| compound | space group | theory | result |
|---|---|---|---|
| Ta3WRu | Cmcm | RPBE | adsorption energy of CO by RPBE -2.133 eV |
| Ag2CrF8 | P-1 | r2SCAN | density 4.99 g/cm³; energy above competing phases 55 meV/atom; cohesive energy 3.40 eV/atom |